Simulation summary

The band of the rock of CH3 bonded to N (mixed with the wag of CH2 bonded to two Mo and N; 2 modes per cell) at the reacting site after the step NMe2* → MeN=CH2* + H* (earlier: NMe2 is adsorbed alone) on bare Mo(110) (1.1 nm² cell) was studied in GGA-PBEsol (remark: not checked against measurements; the product may have lower forms), where its absolute IR intensity A per cell (E-field perpendicular to the surface) equals 0.3 km/mol. the elementary step RhCl(CO)2* → Rh(CO)2* + Cl* on O-covered Rh(211) with 7.5 preadsorbed O atoms per nm² (periodic surface cell of 1.07 square nanometres) was studied in harmonic transition-state theory on rev-vdW-DF2 (remark: this method missed its lab check on clean surfaces' barriers; the layer rearranges into a higher form than its reference, and a lower one may exist; the barrier may be too high, as the path starts above the reactants' lowest state; may be too fast, as any rise to the separated fragments isn't counted), where its base-10 logarithm of the forward reaction rate constant in s⁻¹ at 200 °C equals 10.2, its base-10 logarithm of the forward reaction rate constant in s⁻¹ at 300 °C equals 10.8 and its base-10 logarithm of the forward reaction rate constant in s⁻¹ at 400 °C equals 11.2.